DFT results

When a Pb-for-W substitution in TaWMoN3 (R3) (1-in-4 doping, with +0.75% equibiaxial strain parallel to (0001)) is calculated with r2SCAN (remark: doubtful: it includes the strain energy of another functional's geometry), the substitution energy is 3.4 eV.

When CdSiN2 (R3m) is calculated with PBE, the volume is 13 Å³ per atom.

When the YInScAlN4 (010) surface (Cm) (d_slab = 3.5 Å) is calculated with PBE, the surface energy is 1.0 J/m².

When an isolated sheet of In2SeS (R3m) (thickness 1 layer) is calculated with PBE0@PBE, the calculated band gap is 3.1 eV.

When the FeCoNi (11-20) surface (P3m1) (d_slab = 6.0 Å) is calculated with PBE, the work function is 4.8 eV.

We ran r2SCAN on an O-for-C substitution in Nb4C2PS (P-6m2) (1-in-8 doping, with +2.4% equibiaxial strain parallel to (0001)) and found that its substitution energy is -1.0 eV.

When S substituting for I in Cs3RbBr2I2 (R-3m) (1 in 8) is calculated with MACE-MPA-0+D3(BJ) (machine-learned potential), the substitution energy is 2.1 eV.

We ran r2SCAN on a Ge-for-Ga substitution in InGaPSb (R3m) (sublattice concentration 1/7) and found that its density of states within about 0.4 eV of the Fermi level is 0.158 states/eV per atom.

When a neutral O vacancy (next to 3 Mg and 1 Pt) in Mg2PtO4 (Imma) (28-atom cell, from the pure elements) is calculated with vdW-DF (remark: doubtful: it includes the strain energy of another functional's geometry), the defect formation energy is 3.9 eV.

When a neutral vacancy on the Pd sublattice in ThCr2Si2-type LaPd2As2 (25 atoms per supercell, pure elements as reference) is calculated with r2SCAN+rVV10 (remark: doubtful: it includes the strain energy of another functional's geometry), the defect formation energy is 0.7 eV.

We ran r2SCAN+D3(BJ) on an isolated sheet of Sn2S3Se (Cm) (2L) (remark: doubtful) and found that its ionization potential is 6.8 eV.

We ran SCAN on Mn2PtNi9 (Cmmm) and found that its density of states within about 0.4 eV of the Fermi level is 0.783 states/eV per atom, its spin polarisation near the Fermi level is -49.03 % and its largest spin moment on one atom is 3.642 μB.

We ran r2SCAN+rVV10 on a sheet of WMo2S3Se3 (Cm) (1 layer) (remark: doubtful: it includes the strain energy of another functional's geometry) and found that its energy of formation is -0.8 eV per atom.

When RuMnO4 (Cmmm) is calculated with optB86b-vdW (remark: doubtful), the net moment is 0.3 μB per atom.

When the CoFe (001) surface (P2/c) (d_slab = 5.7 Å) is calculated with PBEsol, the density of states within about 0.2 eV of the Fermi level is 1.084 states/eV per atom, the spin polarisation near the Fermi level is -66.51 % and the largest spin moment on one atom is 2.763 μB.

When a F-for-O substitution in Ti2N2O (Cmc21) (sublattice concentration 1/6) is calculated with PBEsol (remark: doubtful: it relaxed to a cell whose proportions differ from the given one's by over 8%), the calculated widest gap near the Fermi level is 2.149 eV and the calculated gap between filled and empty levels is 0.000 eV.

We ran PBE on the (11-20) surface of Hf3N2 (R3m) (9.6 Å film) and found that its density of states within about 0.2 eV of the Fermi level is 0.615 states/eV per atom.

In the lab, Ta2O5 (phase not stated) shows an electron affinity of 3.3 eV. When the Ta2O5 (010) surface (Pmmn) (d_slab = 19.7 Å) is calculated with LAK, the electron affinity is 4.3 eV.

We ran MACE-MPA-0+D3(BJ) (machine-learned potential) on an I-for-S substitution in Mo2SSe3 (P3m1) (sublattice concentration 1/4) and found that its substitution energy is 1.1 eV.

In experiments on HfO2 (phase not stated), the electron affinity is 2.5 eV. We ran PBE on the anatase HfO2 (001) surface (d_slab = 10.6 Å) and found that its electron affinity is 2.2 eV.

We ran PBEsol on a F-for-N substitution (next to 2 Hf and 4 Zr) in HfZrN2 (P4/mmm) (1-in-16 doping, with +1% equibiaxial strain parallel to (001)) and found that its substitution energy is 0.6 eV.

We ran LDA on Cl substituting for N (next to 1 Ti and 5 Zr) in Zr3TiN4 (P4/mmm) (1 in 16) and found that its density of states within about 0.4 eV of the Fermi level is 0.396 states/eV per atom.

We ran PBE0 on H substituting for O (site 5 of 7) in Na2Mn3O7 (P-1) (1 in 14) (remark: doubtful) and found that its calculated widest gap near the Fermi level is 2.498 eV.

When the WMo (001) surface (P21/m) (d_slab = 5.2 Å) is calculated with LDA, the work function is 4.4 eV.